Formula & Case & Functional & Remark & Passivation reaction energy (negative if exothermic) exchanging atoms with α-rhombohedral B and Si (Fermi level at mid-gap of Si0.75Ge0.25) [eV] \\
\hline
SiO$_2$ on strained Si$_{0.75}$Ge$_{0.25}$(110), lattice-matched in-plane to Si & Si dangling bond (backed by three Si, a centre of the Pb family) with B in place of the Si near the interface, located in Si$_{0.75}$Ge$_{0.25}$, interface 2 at a distance of 0.8 Å & r2SCAN & one site in one model; not checked against measurements & 0.11 \\